According to r2SCAN+rVV10, the etch step (*Ge)2(*SiH)Ge• + COF2(g) → (*Ge)2(*SiH)GeF + COF(g) (the dangling bond taking F from COF2) on H-terminated Si0.5Ge0.5(100)-(2×1) with one H per dimer atom (simulation cell of 1.22 nm²) (remark: this method missed its lab check on barriers; one random arrangement of the alloy; semilocal DFT tends to lower or remove radicals' barriers) has an activation barrier (from the adsorbed state) of 1.19 eV, a transition-state energy (relative to the separated reactants) of 0.96 eV, a reverse barrier (from the adsorbed products) of 0.82 eV and an overall barrier (largest rise from any state to a later one, desorption included) of 1.19 eV. At the rev-vdW-DF2//r2SCAN+rVV10 level, N2 adsorbed at the hydroxylated (111) facet of bixbyite-structured In2O3 bearing 3.4 bridging OH groups per nm² (molecularly adsorbed at 0.56 per nm²) (remark: not checked against measurements) shows an adsorption energy (negative if bound) of -0.14 eV. According to r2SCAN with HSE06 band edges, Rh substituting for Nb in ζ-diniobium pentoxide (remark: a charge may not be stable) has a zero phonon line (electron capture at charge 0) of 2.06 eV, a relaxation energy (electron capture at charge 0) of 0.68 eV, a mean phonon energy (electron capture at charge 0) of 76 meV, a lower bound on the Huang Rhys factor (electron capture at charge 0) of 8.9, a classical barrier to nonradiative capture (electron capture at charge 0) of 0.69 eV and an emission width at 300 K (electron capture at charge 0) of 0.57 eV. At the DFT-r2SCAN level, an In atom (with a share of the trapped electrons; neighbours O at 2.15, 2.26 and 2.31 Å; nearest metal Ga at 2.86 Å; 1.5 Å from the defect) at an O vacancy (charge 0; the missing O was bonded to 1 In and 2 Ga; nearest metals In at 1.5 Å, Ga at 1.9 Å, In at 3.2 Å, Ga at 3.2 Å and Ga at 3.4 Å) in amorphous indium gallium oxide with an atomic In:Ga ratio of 2:1 (remark: a learned potential made the glass; includes a lasting rearrangement of the glass) shows a gain of s electrons in the atom's sphere (relative to the same atom without the defect) of 0.18. According to ωB97M-V//r2SCAN+rVV10, the reaction O-Mn(C5H5)* + H2 → O-MnH* + CpH (co-reactant's ligand exchange; following O-H* + MnCp2 → O-Mn(C5H5)* + CpH; the grafted Mn is bonded to one O and one OH of the surface) on α-cristobalite SiO2(101) with 4.9 single silanols per nm² (1.63 nm² cell) (remark: not checked against measurements; the reference surface isn't in its lowest form; the reference surface relaxed to a lower form) has an adsorption energy before reaction (negative if bound) of -0.09 eV. At the DFT-HSE06 level, interstitial H neighboring the Ga vacancy in cubic gallium monophosphide (charge 0, spin 1, about C3v symmetry, nucleus: Ga with 4 P at 2.36 Å, 4.6 Å from the atom with the most spin, mean of 3 alike) (remark: the isotropic part lacks core polarization) shows an isotropic ⁶⁹Ga hyperfine coupling a of -5.32 MHz and an axial ⁶⁹Ga hyperfine coupling b (A∥ = a + 2b) of -0.14 MHz. According to PBEsol on HSE06 geometries, La on Hf's site next to Ta on Hf's site in HfO2 (space group Pca21) (charge -3, spin 1/2, about C1 symmetry, nucleus: O with 1 Ta at 2.05 Å, 2 Hf at 2.07 Å and 1 La at 2.57 Å, 2.05 Å from the atom with the most spin) (remark: the electron may be partly the host's own) has an isotropic ¹⁷O hyperfine coupling a of 1.22 MHz, an axial ¹⁷O hyperfine coupling b (A∥ = a + 2b) of -4.31 MHz and a net spin on the atom (in its Voronoi cell) of 0.050 electrons. According to DFT-r2SCAN, V_O + F near the interface of a-HfO2 on a-Al2O3 (0.9 Å into the a-Al2O3 from interface 1) (remark: one site in one model; not checked against measurements) has a binding energy (positive if bound) relative to interstitial F 5.5 Å into the amorphous Al2O3 (Fermi level at the CBM of amorphous HfO2) of -0.36 eV. According to DFT-r2SCAN, interstitial F next to interstitial O in diamond cubic Si (space group Fd-3m) (net spin 1 μB at charge 0 and 0 μB at charge -1, in a metastable form at charge -1) (remark: one charge is never the lowest (negative U); one charge would lose its carrier to a band; this method missed its lab check) has a transition level above valence band (0/-1) of 0.92 eV and a transition level below conduction band (0/-1) of -0.14 eV. At the HSE06 on r2SCAN geometries level, an O atom (bonded to 2 In and 1 Ga; 2.15 Å from the defect) at interstitial H (charge +1; as a hydroxyl; nearest metals Ga at 2.4 Å, Zn at 2.4 Å, Ga at 2.9 Å, Zn at 3.0 Å and In at 3.3 Å) in amorphous In-Ga-Zn-O (In:Ga:Zn = 2:1:2) (remark: such values missed their lab check; a learned potential made the glass) shows a quadrupole coupling C_Q of ¹⁷O of 5.02 MHz. At the HISS + transition-state theory with r2SCAN prefactors level, a-In-Si-O (In:Si = 5:1) containing an H_i defect (sample #2, 155 atoms) (remark: a learned potential made the glass; the activation energy is too high, to judge by measurements on In-Ga-Zn oxides) shows a log10 of the defect's diffusivity in cm²/s (charge +1, at 100 °C) of -20.8, a log10 of the defect's diffusivity in cm²/s (charge +1, at 200 °C) of -16.6, a log10 of the defect's diffusivity in cm²/s (charge +1, at 300 °C) of -13.9 and a log10 of the defect's diffusivity in cm²/s (charge +1, at 400 °C) of -12.0. According to harmonic transition-state theory on r2SCAN+rVV10//rev-vdW-DF2, cyclo[CH(SiI)CHCHCHCH]* → Cp(ads) + SiI* on the Si-terminated (110) surface of Mo5Si3 (remark: the same calculation in rev-vdW-DF2 missed its lab check on barriers; the barrier may be far too high, as the path may not begin at the reactant's lowest pose) has a log10 of the backward rate constant in s⁻¹ (300 °C, per site at unit coverages) of 8.8. According to rev-vdW-DF2, CH2CNCCH(ads) on CoSi2(110) with Co/Si termination (remark: this method missed its lab check on binding energies) has a harmonic free energy of adsorption at 10 Pa (200 °C) of -2.49 eV, a harmonic free energy of adsorption at 10 Pa (300 °C) of -2.15 eV and a harmonic free energy of adsorption at 10 Pa (400 °C) of -1.81 eV. At the DFT-PBEsol level, amorphous W36Si24C40 (a-W36Si24C40) (quenched from the melt) (remark: some light atoms bonded to each other; a learned potential made the glass) shows a density of states at the Fermi level of 0.35 states/(eV atom). At the optB88-vdW//rev-vdW-DF2 level, the reaction SiI2N(CH3)2* → N(CH3)2* + SiI2* on Sc/Si-terminated ScSi(010) (axes c < a < b) (remark: the same calculation in rev-vdW-DF2 missed its lab check; a reactant or product has no intact minimum; further bonds break past the saddle) shows an activation barrier from the adsorbed reactant of 0.75 eV. According to HSE06 on r2SCAN geometries, an In atom (bonded to 4 O; 3.16 Å from the defect) at interstitial H (charge +1; as a hydroxyl; nearest metals Ga at 2.4 Å, Ga at 2.4 Å, Ga at 2.8 Å, Zn at 3.0 Å and Ga at 3.1 Å) in amorphous In-Ga-Zn oxide (In:Ga:Zn = 1:4:1) (remark: such values missed their lab check, which had only other elements; a learned potential made the glass) has a quadrupole coupling C_Q of ¹¹⁵In of 245 MHz. According to HSE06 at r2SCAN's lattice, interstitial H neighboring the O vacancy in cubic scandium sesquioxide (charge +1, C1 symmetry, local vibrational mode: the highest of 3) (remark: the H fills the vacancy) has a harmonic wavenumber of 1158 cm-1. At the RPBE level, substitutional Ti at the Σ5(310)[001] symmetric tilt grain boundary in fcc Cu (Ti at one atom per 0.20 nm² of GB, loading along the GB normal at 0 K, no Poisson relaxation, 40-site bicrystal cell, narrowest dimension 3.6 Å, GB separation 12 Å, strain from clean bicrystal length L0, σ > 0 in tension) (remark: not fully relaxed) shows a normal stress (at 22.5% strain) of 11.4 GPa and a normal stress (at 24% strain) of 11.6 GPa. At the r2SCAN+rVV10 level, the TiN/o-ZrO2/TiN stack in short circuit ((001)-oriented Pca2_1 film, Ti-terminated (111) electrodes) (8 cation planes thick, rock-salt TiN strained to fit the film, abrupt single-domain model, polarization counted from cubic fluorite, with 1/2 F added for each outermost cation at its top interface, polarized toward the top interface) (remark: the same calculation in HSE06 missed its lab check) shows an electron barrier (interface that the polarization points away from) of 0.87 eV, an electron barrier (interface that the polarization points toward) of 0.83 eV, a hole barrier (interface that the polarization points away from) of 3.57 eV and a hole barrier (interface that the polarization points toward) of 3.60 eV. According to ωB97M-V//r2SCAN+rVV10, the reaction Sn* + N2H4(g) → Sn(N2H4)* at a top Sn atom (originally bonded to 6 F) on (001) SnF4 surface (surface area of 1.65 nm² per cell) (remark: not checked against measurements) has a reaction energy of the ligand's uptake of -1.62 eV. At the HSE06 on r2SCAN+rVV10 geometries level, tetragonal (P42/nmc) HfO2 with Ho on 18.8% of the cation sites and compensating vacancies on 4.69% of the O sites (stress-free, one quasi-random Hf26Ho6O61 cell) (remark: the same calculation in r2SCAN+rVV10 missed its lab check; the polar phase is strongly distorted; the tetragonal cell is distorted, and is tetragonal only on average; nearer to cubic than to tetragonal) shows an energy relative to the polar Pca21 phase of -49.1 meV per formula unit. According to TASK on r2SCAN+rVV10 geometries, the RuO2/o-Hf0.5Zr0.5O2/RuO2 stack in short circuit ((001)-oriented Pca2_1 film, O-terminated (100) electrodes) (8 cation planes thick, ordered alloy, rutile RuO2 strained to fit the film, abrupt single-domain model, polarization counted from cubic fluorite, with 1/2 O removed and 1/2 N added for each outermost cation at its top interface, polarized away from the top interface) (remark: not checked against measurements; an electrode reconstructed; sensitive to spin) has an out-of-plane electric field in the film (negative if it opposes the polarization) of -6.0 MV/cm. According to DFT-r2SCAN, O-vacancy defect near the interface of an amorphous ZrO2 film on amorphous Al2O3 (d = 2.0 Å from interface 1 into a-ZrO2, local coordination 3 × Zr) (remark: one site in one model; the glass itself may hold the carrier; not converged with the cell's size; the same calculation in HSE06 missed its lab check) has a transition level above valence band of amorphous ZrO2 (0/-1) of 3.69 eV. At the DFT-HSE06 level, Bi on Y's site in YAG (Y3Al5O12) (space group Ia-3d) (with the pure elements as reservoirs) (remark: a hybrid suits this metal reservoir poorly; not checked against measurements) shows a formation energy with Fermi level in mid gap of 7.25 eV, a most stable charge with Fermi level in mid gap of 0.00 e, a formation energy with Fermi level at valence band top (charge +2) of 4.75 eV, a formation energy with Fermi level at valence band top (charge +1) of 5.85 eV and a formation energy with Fermi level at valence band top (charge 0) of 7.25 eV. At the HSE06 (relaxed in HSE06) level, an H-occupied O vacancy in amorphous In-Sc oxide with In:Sc = 5:1 (site mean, EF set to the CBM, μ values = ½E(O2) and ½E(H2)) (remark: a learned potential made the glass; not checked against measurements) shows a formation energy (charge +1) of 3.21 eV. At the DFT-r2SCAN level, interstitial H in wurtzite beryllium monoxide (space group P63mc) (M_tot = 1 μ_B at q = 0, M_tot = 0 μ_B at q = -1) (remark: one charge is never the lowest (negative U); such energies were too low in their lab check) shows a vertical emission energy if radiative (electron capture at charge 0) of 2.04 eV, a vertical photoionization energy (electron release from charge -1) of 6.82 eV, a vertical emission energy if radiative (hole capture at charge -1) of 1.74 eV and a vertical photoionization energy (hole release from charge 0) of 6.52 eV. At the r2SCAN+rVV10//rev-vdW-DF2 level, the reaction Al(N(CH3)2)3I* → Al(N(CH3)2)2I* + N(CH3)2* on Al/Cu-terminated θ-CuAl2(101) (remark: this method puts whole depositions too far uphill) shows a reaction energy (each species adsorbed separately) of -0.84 eV. According to PBEsol on HSE06 geometries, Li substituting for Al neighboring Ge substituting for Al in 2H-aluminium nitride (charge 0, spin 1/2, about Cs symmetry, nucleus: N with 3 Al at 1.89 Å and 1 Li at 2.33 Å, with the most spin) has an isotropic ¹⁴N hyperfine coupling a of 13.6 MHz, an axial ¹⁴N hyperfine coupling b (A∥ = a + 2b) of 25.6 MHz, a quadrupole coupling eQVzz/h of ¹⁴N of 3.89 MHz and a net spin on the atom (in its Voronoi cell) of 0.551 electrons. At the rev-vdW-DF2 level, H at the coherent interface of Cu(111) with two sheets of h-BN (one solute atom per 0.66 nm², matched at 1:1 surface cells, rotated by 0°, BN strained by 0.7% and 0.7%) (remark: not checked against measurements; an idealized interface, with no sites tried inside the BN) shows a segregation energy from an interstitial site in bulk Cu (negative if bound) (most stable site) of -0.57 eV. According to rev-vdW-DF2 with HSE06 band edges, interstitial Al in rock-salt PbSe (space group Fm-3m) (with the pure elements as reservoirs) (remark: a lower state may be missing; not checked against measurements) has a formation energy with Fermi level in mid gap of 0.32 eV and a most stable charge with Fermi level in mid gap of 3 e. According to r2SCAN+rVV10, a bilayer of ZrSSe (S-Zr-Se from the bottom) on HfSe2 with its upper layer shifted 1/6 of the cell's long diagonal from AbC CbA stacking (sites lettered from the bottom, anions in capitals, strained to a common lattice, AbC AcB is at 1/3) (remark: not checked against measurements) has an energy relative to AbC AcB stacking of 37.89 meV per unit cell, an interlayer spacing between the facing atomic planes of 3.423 Å and an electrostatic potential step (vacuum above minus below) of -93.8 mV. According to transition-state theory with Eckart tunneling on PBE0-D3(BJ)//ωB97X-D3(BJ), BHCl2 + H2 → BH2Cl + HCl (gas-phase protonolysis) (remark: the same calculation in ωB97M-V missed its lab check on rates) has a log10 of the rate constant in cm³ molecule⁻¹ s⁻¹ (100 °C, high-pressure limit) of -29.1, a log10 of the rate constant in cm³ molecule⁻¹ s⁻¹ (200 °C, high-pressure limit) of -25.4, a log10 of the rate constant in cm³ molecule⁻¹ s⁻¹ (300 °C, high-pressure limit) of -23.0 and a log10 of the rate constant in cm³ molecule⁻¹ s⁻¹ (400 °C, high-pressure limit) of -21.3.